| Compound | Symmetry | Method | Shear modulus G [GPa] | Young's modulus of elasticity [GPa] | Poisson ratio (ν) | ρ [g/cm3] | Bulk modulus B [GPa] | Ranganathan–Ostoja-Starzewski anisotropy index |
|---|---|---|---|---|---|---|---|---|
| Rb2Ga2P2S9 | Pmn2_1 | r2SCAN+rVV10 | 7.8 | 20.4 | 0.32 | 2.72 | 17.6 | 3.4 |
| Sr2PdAl3 | R-3m | DFT (r2SCAN) | 38.3 | 94.9 | 0.24 | 4.50 | 60.6 | 0.01 |
| Sc4C2Bi | R-3m | DFT (r2SCAN) | 45.8 | 118 | 0.28 | 5.28 | 88.7 | 1.9 |
| ZrCo3Ga2 | P-3m1 | DFT (r2SCAN) | 80.6 | 206 | 0.28 | 8.52 | 156 | 0.18 |